DFT results

* monoclinic TaMoSe4 in Cm, neutral vacant selenium site (VSe) (site 2 of 4), 36-atom simulation cell: rVV10 D(E) averaged from about 0.4 eV below to about 0.4 eV above EF 0.476 states/eV per atom
* A15 V3Ge in Pm-3n, silicon atom occupying a germanium lattice site (Si_Ge), sublattice concentration 1/8: r²SCAN D(E) averaged from about 0.4 eV below to about 0.4 eV above EF 1.187 states/eV per atom
* Nb2InC MAX phase, nitrogen atom occupying a carbon lattice site (NC), sublattice concentration 1/8: LAK D(E) averaged from about 0.4 eV below to about 0.4 eV above EF 0.423 states/eV per atom
* monoclinic ordered TiGe0.5Si1.5 in C2, copper atom occupying a germanium lattice site (CuGe), sublattice concentration 1/6: r²SCAN D(E) averaged from about 0.4 eV below to about 0.4 eV above EF 0.406 states/eV per atom
* hexagonal CaAgGe in P-62m, indium atom occupying a silver lattice site (InAg), 16.7% In substitution: r²SCAN D(E) averaged from about 0.4 eV below to about 0.4 eV above EF 0.426 states/eV per atom
* delta-MoN in P63mc: GGA-PBE D(E) averaged from about 0.4 eV below to about 0.4 eV above EF 0.399 states/eV per atom
* cubic CuNi2O4 in Fd-3m: GGA-PBEsol (remark: doubtful) D(E) averaged from about 0.4 eV below to about 0.4 eV above EF 0.569 states/eV per atom, DOS spin polarization near EF 37.89 %
* rhombohedral AgSnSe2 in R-3m, titanium atom occupying a tin lattice site (TiSn), 14.3% Ti substitution: r²SCAN D(E) averaged from about 0.4 eV below to about 0.4 eV above EF 0.275 states/eV per atom
* trigonal TaWSe2Te2 in P3m1: SCAN (remark: doubtful: the average over energy may be far from the value at the Fermi level itself, and can even change the other way) D(E) averaged from about 0.4 eV below to about 0.4 eV above EF 0.397 states/eV per atom
* trigonal ordered PtS0.5Se1.5 in P3m1, chlorine atom occupying a sulfur lattice site (ClS), sublattice concentration 1/4: PBE+D3(BJ) D(E) averaged from about 0.4 eV below to about 0.4 eV above EF 0.296 states/eV per atom
* skutterudite CoP3, neutral phosphorus antisite on the cobalt site (PCo), 32-atom simulation cell: GGA-PBEsol (remark: doubtful) D(E) averaged from about 0.4 eV below to about 0.4 eV above EF 0.232 states/eV per atom
* trigonal ordered PtSe1.5Te0.5 in P-3m1, neutral selenium antisite on the platinum site (SePt) (site 1 of 3), 36-atom simulation cell: r²SCAN+rVV10 D(E) averaged from about 0.4 eV below to about 0.4 eV above EF 0.291 states/eV per atom